- In-Zn-O in the amorphous phase (In:Zn at. ratio 1:2), O atom (bonded to 3 In and 1 Zn; 3.21 Å from the defect) at an O vacancy with two H 4.1 and 4.2 Å away (charge 0; as two H on metals; the missing O was bonded to 4 In; the metals nearest to the vacant site are In at 2.3 Å, In at 2.6 Å, In at 2.6 Å, In at 2.8 Å and Zn at 3.0 Å): r²SCAN (remark: not checked against measurements; a learned potential made the glass; with the core hole its sign may differ) initial-state ΔBE(O 1s) vs. the O mean in the defect-free film 0.08 eV, ΔE_B(O 1s, initial state) with respect to the same site in the defect-free cell 0.14 eV
- H-terminated Si(100)-(2×1) with one H per dimer atom, reaction Si-H* + SiH3Me → Si-SiH2Me* + H2 (ligand exchange on a hydrogen-ended surface), simulation box cross-sectional area: 1.18 nm2: r²SCAN+rVV10 (remark: not checked against measurements; a lower path may exist; a state may be no true minimum) back-reaction barrier from the surface-bound products 2.44 eV
- HCOOH* → CHOH* + O* step on the (10-15) facet of Ru precovered with 0.6 p-cymene per nm², 1.69 nm² cell, cymene: p-cymene: harmonic transition-state theory on rev-vdW-DF2 (remark: this method missed its lab check on clean surfaces' barriers; the barrier may be far too high, as the path may not begin at the reactant's lowest pose; the search may have missed a lower arrangement of the layer; any barrier to entering the layer is left out) log₁₀ of the reaction probability per gas-surface collision at 300 °C, without blocking by the layer -0.3
- the reactant complex of the gas-phase protolysis Al(C2H5)2F + HF → Al(C2H5)F2 + C2H6, singlet: ωB97M-V//ωB97X-D3(BJ) (remark: not checked against measurements) H − H(separated reactants) at 298 K -49.4 kJ/mol
- diffusion of the pair of substitutional Mn and a vacancy on Al sites along the Σ5 (310)[001] symmetric tilt grain boundary in L12 Al3Sc: RPBE (remark: not checked against measurements) ΔE_m ([001]) 1.81 eV, ΔE_m ([1-30]) 3.20 eV, lowest activation energy for migration along the boundary minus that in the bulk 0.73 eV, migration barrier in the easiest direction minus the bulk's, plus the segregation energy -1.31 eV
- TiBr4* → TiBr3* + Br* over Al-terminated Al3Ti(110) in the presence of 3.6 CH3CH(CH2)CH3 per nm², slab area 1.4 × 10⁻¹⁴ cm² per cell: r²SCAN+rVV10//rev-vdW-DF2 (remark: the same calculation in rev-vdW-DF2 missed its lab check on clean surfaces' barriers; the program warned about an electronic state; an adsorbed state may be short-lived; the layer rearranges into a higher form than its reference, and a lower one may exist) intrinsic activation energy of the surface step, from the adsorbed reactant 0.70 eV
- low quartz (silica), C–vacancy defect pair (CSi–VO), spin state with total moment 0 μB for defect charge -2 and 1 μB for defect charge -3, metastable form of the defect at charge -2: HISS (remark: it has rearranged away from the named sites; an unsure charge correction; one vibration describes it poorly; from an extrapolated curve; such barriers missed their lab check, and real ones can be far lower) electron capture barrier from Marcus theory (initial charge state -2) 0.62 eV
- TS for the homogeneous vapor-phase exchange of ligands that converts MoF5 and SiCl4 into MoClF4 and SiCl3F, on the doublet surface: ωB97X-D3(BJ) bond-forming Si···F distance 1.78 Å, Si–F Mayer bond order (forming bond) 0.67
- hydroxylated w-ZnO(0001) with a bridging OH coverage of 5.6 nm⁻², surface Zn atom (bonded to 3 O, and to O of the adsorbate; 1.5 Å below the adsorbate-free surface's top heavy atom) beside the adsorbed product of the step O-Sn(iPr)(NMe2)2* + H2O → O-Sn(iPr)(NMe2)(OH)* + HNMe2 (earlier: Sn(iPr)(NMe2)3 binds at O-H and loses NMe2 as HNMe2), surface coverage 0.92 nm⁻²: r²SCAN ΔSCF on r²SCAN+rVV10 geometries (remark: its lab check passed, but had no case like this; the slab has an unscreened polarization field; the product may have lower forms) relaxation contribution to the Zn 2p3/2 chemical shift with respect to the substrate peak 0.08 eV
- α-Ti (P63/mmc), He migration by the interstitial mechanism, path: the lowest for long-range travel: GGA-PBEsol migration energy 0.33 eV
- a-InGaZnO (In:Ga:Zn = 1:2:1), 18 In atoms, pristine structure from quench run 5: HSE06 on r²SCAN geometries (remark: such values missed their lab check, which had only other elements; a learned potential made the glass) all-site mean magnitude of C_Q (e²qQ/h) for ¹¹⁵In 252 MHz, mean absolute ¹¹⁵In quadrupolar coupling constant C_Q over the 10 sites coordinated by 5 O atoms 280 MHz, mean absolute ¹¹⁵In quadrupolar coupling constant C_Q over the 7 sites coordinated by 6 O atoms 219 MHz
- rock salt-type GaN:Li,Ti (12.5% Li, 25% Ti, relative to all cations), zero external stress, random alloy modelled by one Ga30Ti12Li6N48 SQS: HSE06 on r²SCAN+rVV10 geometries (remark: this method missed its lab check) calculated electronic band gap (counting any defect levels) 1.73 eV
- an O vacancy with added SH near the interface of amorphous Al2O3 on amorphous InGaZnO4, 0.6 Å into the amorphous Al2O3 from interface 1: r²SCAN (remark: one site in one model; a lower structure may be missing; the passivant doesn't stay bonded at the defect; the defect moves or rebonds away from this site; includes a wider rearrangement of the stack; its depth differs with its charge; not checked against measurements) energy released on binding a free SH radical with the Fermi level at the top of the amorphous InGaZnO4 valence band 1.80 eV
- titanium disilicide (Fddd), freestanding [001]-oriented nanowire, 0.43 nm in diameter,, a < b < c setting, 9 atoms per wire unit cell, composition Ti3Si6: r²SCAN (remark: partly reconstructed from the ideal cut; magnetic here, unlike the bulk, perhaps spuriously; another spin state competes) maximum atomic magnetic moment 0.82 Bohr magnetons, min. on-site moment μ_min (negative if antiparallel to μ_max) -0.04 Bohr magnetons, Σμ_i over all atoms in the 9-atom cell 1.66 Bohr magnetons
- the reaction SiCl4* → SiCl3* + Cl* on Ni-terminated δ-Ni2Si(100) (axes b < a < c) precovered with 22.9 Ni per nm², 1.05 nm² cell: r²SCAN+rVV10//rev-vdW-DF2 (remark: the same calculation in rev-vdW-DF2 missed its lab check on clean surfaces' barriers; may include the slab's own magnetism; the saddle is mainly another motion than the bond's breaking; the clean surface's value is doubtful; further bonds break past the saddle) coverage-induced shift of the transition-state energy from its clean-surface value, both relative to the gas phase -0.25 eV
- Rh_5 on clean α-MoO3(010), lowest-energy isomer identified, without surface reaction: rev-vdW-DF2 (remark: the same calculation in r2SCAN+rVV10 missed its lab check; an atom lies within the surface; includes a change of depth between the clusters) dissociation energy into adsorbed 3-atom and 2-atom clusters 0.76 eV
- β-Si3N4(0001) covered with NH2 (6.0 nm⁻²) and NH (6.0 nm⁻²), band of the antisymmetric N-H stretch of weakly hydrogen-bonded NH2 bonded to Hf and Si (one mode per cell) at the reacting site after the step N-Hf(NH2)(NEtMe)2* + NH3 → N-Hf(NH2)2(NEtMe)* + HNEtMe (earlier: Hf(NEtMe)4 binds at N-H and loses NEtMe as HNEtMe, then NH3 replaces the grafted group's NEtMe with NH2, releasing HNEtMe), computational cell 1.5 nm² in area: rev-vdW-DF2 (remark: the product may have lower forms) ⟨d⟩ of the stretching bonds 1.026 Å
- Ta(NMe2)5 adsorbed on chlorinated monoclinic HfO2(-111), with 2.3 terminal Cl and 6.9 bridging Cl per nm², molecular adsorbate, areal density 0.76 nm⁻²: ωB97M-V//r²SCAN+rVV10 (remark: not checked against measurements) adsorbate binding energy E_b (more negative = stronger binding) -0.87 eV
- luzonite-type Ga3AlAs4, Ge substituting for Al (GeAl), chemically ordered alloy: r²SCAN with HSE06 band edges (remark: this method missed its lab check) transition level ε(+/0) measured from the VBM 1.62 eV, transition level ε(+/0) measured down from the CBM 0.05 eV
- a-GeS2, reaction S-S + NH3 → S-NH2 + H-S of one molecule with one S-S bond, at one 2.02 Å bond picked as typical, with the attacked S bonded to 1 S and 1 Ge, and the leaving S to 1 S and 1 Ge at an angle of 105° to the bond, in the product: r²SCAN+rVV10 (remark: a learned potential made the glass) net Bader charge of the sulfur atom under attack 0.21 e, Bader charge on the leaving S atom -0.30 e, Bader charge on the N atom of the molecule -1.28 e, net atomic charge of the transferred H from Bader analysis -0.01 e
- HfCp2Cl2 adsorbed on Hf/N-terminated HfN(100): detailed balance with unit sticking on r²SCAN+rVV10//rev-vdW-DF2 (remark: the same calculation in rev-vdW-DF2 missed its lab check on binding energies) base-10 logarithm of the desorption rate constant in s⁻¹ at 200 °C -6.3, base-10 logarithm of the desorption rate constant in s⁻¹ at 300 °C -2.2, base-10 logarithm of the desorption rate constant in s⁻¹ at 400 °C 0.6
- SiHCl3(ads) → SiCl3(ads) + H(ads) on NbSi2(10-12) (Si termination, Br precoverage 6.5 nm⁻²), slab area 1.53 × 10⁻¹⁴ cm² per cell: optB88-vdW//rev-vdW-DF2 (remark: the same calculation in rev-vdW-DF2 missed its lab check on clean surfaces' barriers; the surface itself rearranges; the barrier may be too high, as the path starts above the reactants' lowest state; the layer rearranges into a higher form than its reference, and a lower one may exist) intrinsic activation energy of the surface step, from the adsorbed reactant 1.46 eV
- amorphous Al2O3 between TaN(001) electrodes with 4.8 more O per nm², Al atom (bonded to 5 O at 1.90 to 1.97 Å and 1 F at 1.91 Å; bonded to the added F; 4.0 Å into the amorphous Al2O3 from the electrode's outer plane) at F on O's site (2.1 Å into the amorphous Al2O3 from the electrode's outer plane) in a stack: PBEsol ΔSCF on r²SCAN geometries (remark: atoms' shifts narrowly missed their lab check; one small model of the interface; the stack has a lower, rebuilt form; the oxide's binding energies are probably too high) Al 2p XPS peak position in binding energy (E_F = 0, calibrated to one measured peak) 76.02 eV
- alpha-alumina, Mg–Y defect pair (MgAl–YAl), charge +2, spin 3/2, about C1 symmetry, nucleus: Mg with 5 O at 1.89 to 2.41 Å, part of the defect, 2.52 Å from the atom with the most spin: DD-PBE0 on HSE06 geometries magnesium-25 quadrupole coupling constant eQV_zz/h 16.5 MHz, spin-up minus spin-down electron count in the atom's Voronoi cell -0.001 electrons
- zinc blende ZnS with Mg on 4.17% of the cation sites, stress-free, one quasi-random Zn46Mg2S48 cell: r²SCAN+rVV10 mean q_B(Zn) 0.97 e, mean q_B(Mg) 1.67 e, mean q_B(S) -0.99 e
- fluorite calcium fluoride, Li–vacancy defect pair (LiCa–VCa), lowest-energy structure on the migration pathway: GGA-PBEsol (remark: the pair may not be bound; not checked against measurements) lowest of the three principal elastic dipole components, charge -3, Fermi level pinned to the VBM (positive = lattice dilation) 12.3 eV, intermediate principal value of the elastic dipole tensor (positive = expansive) for charge state -3, Fermi level at the VBM 12.3 eV, largest principal value of the elastic dipole tensor in charge state -3 with the Fermi level at the VBM (positive for lattice expansion) 12.7 eV
- amorphous In-Ga-Zn oxide (In:Ga:Zn = 4:1:1), In atom (bonded to 6 O; to 5 O without the defect; 3.70 Å from the defect) at an O vacancy (charge 0; the missing O was bonded to 4 In; nearest metals In at 1.8 Å, In at 2.1 Å, In at 2.2 Å, In at 2.8 Å and In at 3.5 Å): HSE06 on r²SCAN geometries (remark: such values missed their lab check, which had only other elements; a learned potential made the glass; includes a lasting rearrangement of the glass) C_Q (e²qQ/h) of ¹¹⁵In 133 MHz
- rhodium aluminide (Pm-3m), solute Cd atoms, rich limits from the elemental reference phases or the onset of spontaneous vacancy formation, neglecting secondary compound phases: r²SCAN (remark: this method missed its lab check) Q (V_Al mechanism, equilibrium, Rh-rich, from the most stable site) 2.26 eV, equilibrium activation energy for diffusion by the Al vacancy mechanism, relative to its most stable site (Al-rich limit) 4.05 eV
- reaction MoCp(CO)2(NO)* → MoCp(CO)2* + NO* on Mo(110) precovered with 4.6 NH per nm², slab area 1.75 × 10⁻¹⁴ cm² per cell: harmonic transition-state theory on r²SCAN+rVV10//rev-vdW-DF2 (remark: the same calculation in rev-vdW-DF2 missed its lab check on clean surfaces' barriers; an adsorbed state may be short-lived; the saddle has no imaginary mode on a rigid slab; a lower path, on which other bonds change too, may exist; may be too fast, as any rise to the separated fragments isn't counted) log₁₀ of the forward rate constant k_f (s⁻¹) at 200 °C 3.9, log₁₀ of the forward rate constant k_f (s⁻¹) at 300 °C 5.4, log₁₀ of the forward rate constant k_f (s⁻¹) at 400 °C 6.4
- In-Ga-O in the amorphous phase (In:Ga at. ratio 1:2), Ga atom (bonded to 5 O; 3.30 Å from the defect) at an O vacancy (charge +2; the missing O was bonded to 2 In and 1 Ga; nearest metals Ga at 2.0 Å, In at 2.1 Å, In at 2.5 Å, In at 3.0 Å and In at 3.2 Å): LAK on r²SCAN geometries (remark: such values missed their lab check; a learned potential made the glass) ⁷¹Ga quadrupole coupling constant (C_Q) 16.0 MHz
- [Ti(C7H4O3)(OH)4]2- (solvent: water), octahedral, singlet, ligand bound by 1 carboxyl O and 1 phenolic O; ligand, in any protonation state: salicylate: B3LYP-D4/C-PCM with no outer waters maximum harmonic frequency ω_max 3815 cm⁻¹
- the reactant complex of the gas-phase protolysis HfCl2F2 + HF → HfClF3 + HCl, singlet: ωB97X-D3(BJ) H–Cl distance (bond formed in the reaction) 2.31 Å, H-Cl MBO (bond formed on reaction) 0.07